Computed values

| Formula | Space group | Functional | Remark | Enthalpy of formation [eV/atom] | measured |
|---|---|---|---|---|---|
| VWGe4 | C2/m, #12 | PBEsol | - | -0.14 | - |
| AgGeP | R3m, #160 | r²SCAN | - | 0.00 | - |
| ScSeO | Cmce, #64 | LDA | - | -2.58 | - |
| HfTaMo2C4 | Cmmm, #65 | PBEsol | - | -0.39 | - |
| BaSrH3I | C2/m, #12 | LDA | - | -1.09 | - |
| CoPt3 | R-3m, #166 | PBEsol | - | -0.04 | - |
| Sn3Ge2CPb2 | R3m, #160 | LDA | - | 0.52 | - |
| Hf2Zr4Ni3Ru3 | I4/mmm | PBEsol | - | -0.49 | - |
| La4Cu3Ge | Pmm2, #25 | HSE06 | - | -0.35 | - |
| VHf2NbC4 | Cmmm, #65 | PET-MAD-S 1.6 (machine-learned potential) | - | -0.81 | - |
| CsCd4As3 | P4/mmm, #123 | LDA | doubtful: it includes the strain energy of another functional's geometry | -0.20 | - |
| inverse perovskite Sc3AlC | - | PET-MAD-S 1.6 (machine-learned potential) | - | -0.72 | - |
| Na2MgZrTe4 | P2/m, #10 | r²SCAN | - | -1.10 | - |
| K2PdS3 | C2/m, #12 | optPBE-vdW | - | -0.76 | - |
| Pb2GeSiTe8 | C2/m | MACE-MPA-0 (machine-learned potential) | - | 0.02 | - |
| Cd2La2Sb2N | I4/mmm, #139 | PET-OMAD-S (machine-learned potential) | - | -0.66 | - |
| Ti3HfCN3 | I4mm, #107 | MACE-MPA-0 (machine-learned potential) | - | -1.60 | - |
| Rb2SnCl6 | P-3m1, #164 | LAK | doubtful: it includes the strain energy of another functional's geometry | -1.81 | Rb2SnCl6 (Fm-3m): formation enthalpy = -1529 kJ/mol (single crystal, 298 K) |
| ZnCd3Te4 | R3m | optPBE-vdW | - | -0.43 | - |
| ordered Ge0.3Si0.7 | R3m, #160 | r2SCAN-L | - | 0.02 | - |
| SrIrAl4Si2 | P4/mmm, #123 | PBEsol | - | -0.56 | - |
| In4NSb3 | Pmm2 | r2SCAN+D3(BJ)-ATM+SOC | - | -0.02 | - |
| CsAgHfF6 | P312 | PBEsol | - | -2.95 | - |
| Hf4PdAl | I422, #97 | PET-OMat-S (machine-learned potential) | - | -0.35 | - |